Relaxed structures from a DFT study of SiHF2 adsorbed on Ir(100)

They can include metastable forms and reference structures, such as a clean host or a free molecule. Learned potentials proposed many of the starting structures, and made any amorphous part.

A slab (F2HIr80Si), relaxed in rev-vdW-DF2 with the first 48 atoms held:
84
Lattice="10.9144 0 0 0 10.9144 0 0 0 25" pbc="T T F"
Ir 0 0 6
Ir 2.729 0 6
Ir 5.457 0 6
Ir 8.186 0 6
Ir 0 2.729 6
Ir 2.729 2.729 6
Ir 5.457 2.729 6
Ir 8.186 2.729 6
Ir 0 5.457 6
Ir 2.729 5.457 6
Ir 5.457 5.457 6
Ir 8.186 5.457 6
Ir 0 8.186 6
Ir 2.729 8.186 6
Ir 5.457 8.186 6
Ir 8.186 8.186 6
Ir 1.364 1.364 7.929
Ir 4.093 1.364 7.929
Ir 6.822 1.364 7.929
Ir 9.55 1.364 7.929
Ir 1.364 4.093 7.929
Ir 4.093 4.093 7.929
Ir 6.822 4.093 7.929
Ir 9.55 4.093 7.929
Ir 1.364 6.822 7.929
Ir 4.093 6.822 7.929
Ir 6.822 6.822 7.929
Ir 9.55 6.822 7.929
Ir 1.364 9.55 7.929
Ir 4.093 9.55 7.929
Ir 6.822 9.55 7.929
Ir 9.55 9.55 7.929
Ir 0 0 9.859
Ir 2.729 0 9.859
Ir 5.457 0 9.859
Ir 8.186 0 9.859
Ir 0 2.729 9.859
Ir 2.729 2.729 9.859
Ir 5.457 2.729 9.859
Ir 8.186 2.729 9.859
Ir 0 5.457 9.859
Ir 2.729 5.457 9.859
Ir 5.457 5.457 9.859
Ir 8.186 5.457 9.859
Ir 0 8.186 9.859
Ir 2.729 8.186 9.859
Ir 5.457 8.186 9.859
Ir 8.186 8.186 9.859
Ir 1.363 1.365 11.82
Ir 4.096 1.366 11.821
Ir 6.819 1.362 11.825
Ir 9.553 1.361 11.825
Ir 1.362 4.092 11.822
Ir 4.095 4.091 11.822
Ir 6.818 4.096 11.825
Ir 9.553 4.096 11.824
Ir 1.364 6.822 11.817
Ir 4.092 6.821 11.817
Ir 6.822 6.82 11.82
Ir 9.549 6.819 11.822
Ir 1.364 9.549 11.817
Ir 4.092 9.549 11.816
Ir 6.824 9.553 11.821
Ir 9.548 9.553 11.822
Ir 2.729 0 13.639
Ir 0.003 2.727 13.642
Ir 2.726 2.728 13.64
Ir 5.449 2.726 13.646
Ir 0.004 5.461 13.641
Ir 2.728 5.457 13.64
Ir 5.452 5.465 13.641
Ir 8.185 5.46 13.642
Ir 0 8.186 13.64
Ir 2.728 8.185 13.638
Ir 5.457 8.186 13.639
Ir 8.185 8.183 13.64
Ir 0.007 10.91 13.64
Ir 5.45 10.907 13.64
Ir 8.184 10.906 13.646
Ir 8.185 2.728 13.681
Si 8.11 2.667 16.035
F 8.41 1.187 16.608
F 6.64 3.027 16.6
H 9.053 3.577 16.741

A slab (F2HIr80Si), relaxed in rev-vdW-DF2 with the first 48 atoms held:
84
Lattice="10.9144 0 0 0 10.9144 0 0 0 25" pbc="T T F"
Ir 0 0 6
Ir 2.729 0 6
Ir 5.457 0 6
Ir 8.186 0 6
Ir 0 2.729 6
Ir 2.729 2.729 6
Ir 5.457 2.729 6
Ir 8.186 2.729 6
Ir 0 5.457 6
Ir 2.729 5.457 6
Ir 5.457 5.457 6
Ir 8.186 5.457 6
Ir 0 8.186 6
Ir 2.729 8.186 6
Ir 5.457 8.186 6
Ir 8.186 8.186 6
Ir 1.364 1.364 7.929
Ir 4.093 1.364 7.929
Ir 6.822 1.364 7.929
Ir 9.55 1.364 7.929
Ir 1.364 4.093 7.929
Ir 4.093 4.093 7.929
Ir 6.822 4.093 7.929
Ir 9.55 4.093 7.929
Ir 1.364 6.822 7.929
Ir 4.093 6.822 7.929
Ir 6.822 6.822 7.929
Ir 9.55 6.822 7.929
Ir 1.364 9.55 7.929
Ir 4.093 9.55 7.929
Ir 6.822 9.55 7.929
Ir 9.55 9.55 7.929
Ir 0 0 9.859
Ir 2.729 0 9.859
Ir 5.457 0 9.859
Ir 8.186 0 9.859
Ir 0 2.729 9.859
Ir 2.729 2.729 9.859
Ir 5.457 2.729 9.859
Ir 8.186 2.729 9.859
Ir 0 5.457 9.859
Ir 2.729 5.457 9.859
Ir 5.457 5.457 9.859
Ir 8.186 5.457 9.859
Ir 0 8.186 9.859
Ir 2.729 8.186 9.859
Ir 5.457 8.186 9.859
Ir 8.186 8.186 9.859
Ir 1.365 1.362 11.822
Ir 4.093 1.362 11.82
Ir 6.823 1.364 11.817
Ir 9.55 1.365 11.817
Ir 1.366 4.095 11.822
Ir 4.091 4.096 11.821
Ir 6.823 4.092 11.816
Ir 9.55 4.092 11.817
Ir 1.362 6.818 11.825
Ir 4.096 6.819 11.825
Ir 6.819 6.824 11.821
Ir 9.552 6.822 11.82
Ir 6.819 9.548 11.822
Ir 9.553 9.549 11.822
Ir 1.362 9.553 11.824
Ir 4.096 9.553 11.825
Ir 2.73 0.003 13.643
Ir 5.462 0.007 13.64
Ir 8.186 0 13.64
Ir 10.911 0.004 13.641
Ir 0 2.728 13.64
Ir 2.729 2.726 13.64
Ir 5.458 2.729 13.639
Ir 8.186 2.728 13.638
Ir 2.731 5.449 13.646
Ir 5.464 5.45 13.64
Ir 8.185 5.457 13.639
Ir 10.907 5.452 13.641
Ir 5.466 8.184 13.647
Ir 8.189 8.185 13.64
Ir 10.912 8.185 13.643
Ir 2.729 8.185 13.681
Si 2.801 8.116 16.036
F 2.401 6.661 16.611
F 4.293 8.374 16.597
H 1.924 9.09 16.741

A slab (F2HIr80Si), relaxed in rev-vdW-DF2 with the first 48 atoms held:
84
Lattice="10.9144 0 0 0 10.9144 0 0 0 25" pbc="T T F"
Ir 0 0 6
Ir 2.729 0 6
Ir 5.457 0 6
Ir 8.186 0 6
Ir 0 2.729 6
Ir 2.729 2.729 6
Ir 5.457 2.729 6
Ir 8.186 2.729 6
Ir 0 5.457 6
Ir 2.729 5.457 6
Ir 5.457 5.457 6
Ir 8.186 5.457 6
Ir 0 8.186 6
Ir 2.729 8.186 6
Ir 5.457 8.186 6
Ir 8.186 8.186 6
Ir 1.364 1.364 7.929
Ir 4.093 1.364 7.929
Ir 6.822 1.364 7.929
Ir 9.55 1.364 7.929
Ir 1.364 4.093 7.929
Ir 4.093 4.093 7.929
Ir 6.822 4.093 7.929
Ir 9.55 4.093 7.929
Ir 1.364 6.822 7.929
Ir 4.093 6.822 7.929
Ir 6.822 6.822 7.929
Ir 9.55 6.822 7.929
Ir 1.364 9.55 7.929
Ir 4.093 9.55 7.929
Ir 6.822 9.55 7.929
Ir 9.55 9.55 7.929
Ir 0 0 9.859
Ir 2.729 0 9.859
Ir 5.457 0 9.859
Ir 8.186 0 9.859
Ir 0 2.729 9.859
Ir 2.729 2.729 9.859
Ir 5.457 2.729 9.859
Ir 8.186 2.729 9.859
Ir 0 5.457 9.859
Ir 2.729 5.457 9.859
Ir 5.457 5.457 9.859
Ir 8.186 5.457 9.859
Ir 0 8.186 9.859
Ir 2.729 8.186 9.859
Ir 5.457 8.186 9.859
Ir 8.186 8.186 9.859
Ir 1.367 1.367 11.824
Ir 4.091 1.363 11.822
Ir 6.824 1.363 11.822
Ir 9.546 1.367 11.825
Ir 1.363 4.09 11.822
Ir 4.093 4.093 11.817
Ir 6.821 4.093 11.817
Ir 9.55 4.091 11.82
Ir 1.362 6.824 11.822
Ir 4.093 6.82 11.817
Ir 6.821 6.821 11.816
Ir 9.552 6.824 11.821
Ir 1.367 9.547 11.825
Ir 9.548 9.547 11.825
Ir 4.091 9.55 11.82
Ir 6.824 9.552 11.821
Ir 5.456 -0.001 13.64
Ir 0 2.731 13.642
Ir 2.733 2.732 13.64
Ir 5.457 2.729 13.64
Ir 8.181 2.736 13.641
Ir 0 5.454 13.64
Ir 2.729 5.457 13.64
Ir 5.457 5.457 13.638
Ir 8.185 5.457 13.639
Ir 0 8.177 13.646
Ir 2.736 8.181 13.64
Ir 5.457 8.185 13.639
Ir 8.179 8.179 13.64
Ir 2.732 10.913 13.643
Ir 8.179 10.911 13.645
Ir -0.001 0 13.681
Si 10.862 10.857 16.037
F 9.488 0.538 16.637
F 0.007 9.342 16.595
H 1.051 0.672 16.721

A slab (F2HIr80Si), relaxed in rev-vdW-DF2 with the first 48 atoms held:
84
Lattice="10.9144 0 0 0 10.9144 0 0 0 25" pbc="T T F"
Ir 0 0 6
Ir 2.729 0 6
Ir 5.457 0 6
Ir 8.186 0 6
Ir 0 2.729 6
Ir 2.729 2.729 6
Ir 5.457 2.729 6
Ir 8.186 2.729 6
Ir 0 5.457 6
Ir 2.729 5.457 6
Ir 5.457 5.457 6
Ir 8.186 5.457 6
Ir 0 8.186 6
Ir 2.729 8.186 6
Ir 5.457 8.186 6
Ir 8.186 8.186 6
Ir 1.364 1.364 7.929
Ir 4.093 1.364 7.929
Ir 6.822 1.364 7.929
Ir 9.55 1.364 7.929
Ir 1.364 4.093 7.929
Ir 4.093 4.093 7.929
Ir 6.822 4.093 7.929
Ir 9.55 4.093 7.929
Ir 1.364 6.822 7.929
Ir 4.093 6.822 7.929
Ir 6.822 6.822 7.929
Ir 9.55 6.822 7.929
Ir 1.364 9.55 7.929
Ir 4.093 9.55 7.929
Ir 6.822 9.55 7.929
Ir 9.55 9.55 7.929
Ir 0 0 9.859
Ir 2.729 0 9.859
Ir 5.457 0 9.859
Ir 8.186 0 9.859
Ir 0 2.729 9.859
Ir 2.729 2.729 9.859
Ir 5.457 2.729 9.859
Ir 8.186 2.729 9.859
Ir 0 5.457 9.859
Ir 2.729 5.457 9.859
Ir 5.457 5.457 9.859
Ir 8.186 5.457 9.859
Ir 0 8.186 9.859
Ir 2.729 8.186 9.859
Ir 5.457 8.186 9.859
Ir 8.186 8.186 9.859
Ir 1.367 1.367 11.824
Ir 4.09 1.363 11.822
Ir 6.824 1.362 11.822
Ir 9.547 1.367 11.825
Ir 1.363 4.091 11.822
Ir 4.093 4.093 11.817
Ir 6.82 4.093 11.817
Ir 9.55 4.091 11.82
Ir 1.363 6.824 11.822
Ir 4.093 6.82 11.817
Ir 6.82 6.821 11.816
Ir 9.552 6.825 11.821
Ir 1.367 9.546 11.825
Ir 9.547 9.547 11.825
Ir 4.091 9.55 11.82
Ir 6.824 9.552 11.821
Ir 2.731 -0.001 13.642
Ir 5.454 0 13.64
Ir 2.732 2.732 13.641
Ir 5.457 2.729 13.64
Ir 8.181 2.736 13.64
Ir 10.913 2.732 13.643
Ir -0.001 5.455 13.64
Ir 2.729 5.457 13.64
Ir 5.457 5.457 13.638
Ir 8.185 5.457 13.639
Ir 2.736 8.181 13.641
Ir 5.457 8.185 13.639
Ir 8.179 8.179 13.64
Ir 10.911 8.178 13.646
Ir 8.177 10.913 13.647
Ir 0 -0.001 13.681
Si 10.846 10.838 16.035
F 9.348 0.151 16.598
F 0.361 9.391 16.609
H 0.789 0.916 16.74

A slab (F2HIr80Si), relaxed in rev-vdW-DF2 with the first 48 atoms held:
84
Lattice="10.9144 0 0 0 10.9144 0 0 0 25" pbc="T T F"
Ir 0 0 6
Ir 2.729 0 6
Ir 5.457 0 6
Ir 8.186 0 6
Ir 0 2.729 6
Ir 2.729 2.729 6
Ir 5.457 2.729 6
Ir 8.186 2.729 6
Ir 0 5.457 6
Ir 2.729 5.457 6
Ir 5.457 5.457 6
Ir 8.186 5.457 6
Ir 0 8.186 6
Ir 2.729 8.186 6
Ir 5.457 8.186 6
Ir 8.186 8.186 6
Ir 1.364 1.364 7.929
Ir 4.093 1.364 7.929
Ir 6.822 1.364 7.929
Ir 9.55 1.364 7.929
Ir 1.364 4.093 7.929
Ir 4.093 4.093 7.929
Ir 6.822 4.093 7.929
Ir 9.55 4.093 7.929
Ir 1.364 6.822 7.929
Ir 4.093 6.822 7.929
Ir 6.822 6.822 7.929
Ir 9.55 6.822 7.929
Ir 1.364 9.55 7.929
Ir 4.093 9.55 7.929
Ir 6.822 9.55 7.929
Ir 9.55 9.55 7.929
Ir 0 0 9.859
Ir 2.729 0 9.859
Ir 5.457 0 9.859
Ir 8.186 0 9.859
Ir 0 2.729 9.859
Ir 2.729 2.729 9.859
Ir 5.457 2.729 9.859
Ir 8.186 2.729 9.859
Ir 0 5.457 9.859
Ir 2.729 5.457 9.859
Ir 5.457 5.457 9.859
Ir 8.186 5.457 9.859
Ir 0 8.186 9.859
Ir 2.729 8.186 9.859
Ir 5.457 8.186 9.859
Ir 8.186 8.186 9.859
Ir 1.362 1.362 11.825
Ir 4.095 1.361 11.825
Ir 6.82 1.365 11.82
Ir 9.553 1.366 11.821
Ir 1.36 4.096 11.825
Ir 4.096 4.096 11.824
Ir 6.819 4.092 11.822
Ir 9.552 4.091 11.822
Ir 1.364 6.82 11.82
Ir 4.092 6.819 11.822
Ir 6.822 6.822 11.817
Ir 9.549 6.821 11.817
Ir 6.822 9.549 11.817
Ir 9.549 9.549 11.816
Ir 1.366 9.553 11.821
Ir 4.091 9.553 11.822
Ir 8.186 0 13.639
Ir 5.46 2.727 13.643
Ir 8.184 2.728 13.64
Ir 10.907 2.725 13.646
Ir 2.728 5.46 13.642
Ir 5.461 5.461 13.641
Ir 8.185 5.457 13.64
Ir 10.909 5.465 13.641
Ir -0.001 8.186 13.639
Ir 2.728 8.183 13.64
Ir 5.457 8.186 13.64
Ir 8.185 8.185 13.638
Ir 2.728 10.906 13.647
Ir 5.465 10.91 13.64
Ir 10.907 10.907 13.64
Ir 2.728 2.729 13.681
Si 2.654 2.664 16.035
F 2.838 1.16 16.596
F 1.222 3.136 16.614
H 3.673 3.491 16.738
